trigonal ordered Sr₀.₂₅Ca₀.₇₅Cu (P3m1, no. 156) by MS-PBEl => N(E) within ~0.2 eV of E_F 0.539 states/eV per atom
triclinic ordered Zn₀.₅Cd₀.₅Bi₄ (P1̄, no. 2) by HSE (remark: doubtful) => N(E) within ~0.2 eV of E_F 0.264 states/eV per atom
Mo2IrCo5 (Amm2) by r²SCAN => N(E) within ~0.2 eV of E_F 0.577 states/eV per atom, spin polarisation of the electronic states near the Fermi level 17.15 %, maximum spin magnetic moment on a single atom 1.144 Bohr magnetons
rhombohedral Sc₄Ir₂Zn (R3̄m, no. 166) by vdW-DF-C09 => N(E) within ~0.2 eV of E_F 0.714 states/eV per atom
Nb5Cr (Cmmm), +2% biaxial strain in the (001) plane, other dimensions held by GGA-PBEsol => N(E) within ~0.2 eV of E_F 1.329 states/eV per atom, E_strain 15.52 meV/atom, average in-plane stress (σ_xx + σ_yy)/2 (tensile > 0) 7.688 GPa
monoclinic Hf₂Ti₄PtSb (Pm, no. 6) by r²SCAN => N(E) within ~0.2 eV of E_F 0.867 states/eV per atom
tetragonal GeNi₆Ga (P4/mmm, no. 123) by DFT-LDA => N(E) within ~0.2 eV of E_F 1.082 states/eV per atom, maximum spin magnetic moment on a single atom 0.000 Bohr magnetons
monoclinic VNi₂Te₆ (C2/m, no. 12), under 3 GPa pressure by r2SCAN+D3(BJ) => N(E) within ~0.2 eV of E_F 0.376 states/eV per atom, spin polarisation of the electronic states near the Fermi level 24.46 %, maximum spin magnetic moment on a single atom 1.935 Bohr magnetons